{"compound": "4H-SiC", "space_group": "P63mc", "system": "B on C's site next to Cl on C's site, 4H polytype, charge -1, spin 1/2, on the hexagonal site of C and the quasi-cubic site of C, about C1 symmetry, nucleus: Cl with 3 Si at 2.20 to 2.45 Å, part of the defect, 2.45 Å from the atom with the most spin", "method": "r2SCAN on HSE06 geometries", "³⁵Cl NQCC [MHz]": 16.8, "∫(ρ↑ − ρ↓) dV over the atom's Voronoi cell [electrons]": 0.017}